Compound, System, Theory, Remark, Stable charge across the gap of Si [e]
O interstitial near the Si(110) interface with SiO2, "0.3 Å on the Si side of interface 1, coordinated by 3 Si at charge +2 and by 2 Si at charge 0", DFT-r2SCAN, one site in one model; shallow levels aren't counted, 0.00